[transition-state theory on ωB97M-V//r2SCAN+rVV10] amorphous SiO2 with 4.1×10¹⁴ OH/cm², reaction [C8H18O3P]* + Mo(CO)6 → [C8H18O3P]Mo(CO)5* + CO at a full inhibitor layer of octylphosphonic acid (bound by OctPO3H2 + OH* → PC8H18O3* + H2O; 4.1 per nm²), 1.45 nm² cell, gas at 10 Pa (remark: not checked against measurements; a higher saddle may lie on the way; one patch of a glass that a learned potential made; the slab has a lower form; with estimated vibrations): E_a(from adsorbed state, 250 °C) in the Arrhenius rate law = 3.03 eV, lg(k/s⁻¹) for the reaction starting from the adsorbed state, 250 °C = -17.1, log10 of the backward rate constant (s⁻¹) at 250 °C = 11.9, log10 of the reactive sticking coefficient at 250 °C = -29.2
[transition-state theory on r2SCAN+rVV10] amorphous HfO2 with 6.7×10¹⁴ OH/cm², reaction O-H* + LaCp3 → O-La(C5H5)2* + CpH (LaCp3 = tris(cyclopentadienyl)lanthanum) at a full inhibitor layer of (dimethylamino)trimethylsilane (bound by SiMe3(NMe2) + H* → SiC3H9* + C2H7N; 2.5 per nm²), less one molecule per cell,, 1.19 nm² cell, gas at 10 Pa (remark: not checked against measurements; one patch of a glass that a learned potential made; with estimated vibrations): E_a(from adsorbed state, 250 °C) in the Arrhenius rate law = 1.09 eV, log10 of the forward prefactor in s⁻¹ at 250 °C, with the adsorbed state as the initial state = 13.1, lg(k/s⁻¹) for the reaction starting from the adsorbed state, 250 °C = 2.6, log10 of the backward rate constant (s⁻¹) at 250 °C = 8.8, log10 of the reactive sticking coefficient at 250 °C = -4.7